Simulation summary

| compound | space group | theory | B_0 [GPa] |
|---|---|---|---|
| NbScC2 | R-3m | PET-OMat-S (machine-learned potential) | 221 |
| VMgGe | P4/nmm | DFT-PBEsol | 97 |
| NaPd2H | Fd-3m | optB88-vdW | 69 |
| Mo2Nb3TaC3 | P3m1 | DFT-PBEsol | 256 |
| AgIrCu2 | Pmmm | MACE-MPA-0 (machine-learned potential) | 130 |
| WYMgBaO6 | Cm | MACE-MPA-0 (machine-learned potential) | 121 |
| MnSn3O | Pm-3m | DFT-PBEsol | 66 |
| Sc2AlN3 | P-3m1 | PET-OMAD-S (machine-learned potential) | 221 |